{"formula": "BaOs2Si2", "sg": "Fddd", "case": "gap: HSE06, wavelength: 193, period: 100, width: 30, height: 150", "xc": "r²SCAN, with independent particles", "film refractive index at 193 nm": 2.09, "193 nm k value of the film": 1.91}
{"formula": "schafarzikite-type zinc antimonite", "case": "gap: G0W0, wavelength: 193, period: 100, width: 30, height: 150", "xc": "r²SCAN+rVV10 with the gap of G0W0 from r²SCAN, with independent particles", "film refractive index at 193 nm": 2.37, "193 nm k value of the film": 1.16}
{"formula": "K14TlY10Sc5S30", "sg": "C2/m", "case": "gap: HSE06, wavelength: 193, period: 100, width: 28, height: 150", "xc": "r²SCAN with the gap of HSE06, with independent particles", "film refractive index at 193 nm": 2.18, "193 nm k value of the film": 1.18}
{"formula": "Sn5Cd2O9Te2", "sg": "P1, triclinic", "case": "gap: HSE06, wavelength: 193, period: 100, width: 30, height: 150", "xc": "r²SCAN+rVV10 with the gap of HSE06, with independent particles", "film refractive index at 193 nm": 1.82, "193 nm k value of the film": 1.23}
{"formula": "CaAl2C2", "sg": "P-3m1", "case": "gap: own, wavelength: 193, period: 100, width: 30, height: 150", "xc": "r²SCAN, with independent particles", "film refractive index at 193 nm": 2.86, "193 nm k value of the film": 1.89}
{"formula": "VNbO5", "sg": "Pnma, orthorhombic", "case": "gap: HSE06, wavelength: 193, period: 100, width: 30, height: 150", "xc": "r²SCAN with the gap of HSE06, with independent particles", "film refractive index at 193 nm": 1.58, "193 nm k value of the film": 1.35}
{"formula": "Mn9Zn7S16", "sg": "P-4, tetragonal", "case": "gap: HSE06, wavelength: 193, period: 100, width: 30, height: 150", "xc": "r²SCAN with the gap of HSE06, with independent particles", "film refractive index at 193 nm": 2.30, "193 nm k value of the film": 1.23}
{"formula": "Re4CaB4", "sg": "P42/n, tetragonal", "case": "gap: HSE06, wavelength: 193, period: 100, width: 30, height: 150", "xc": "r²SCAN, with independent particles", "film refractive index at 193 nm": 1.96, "193 nm k value of the film": 2.09}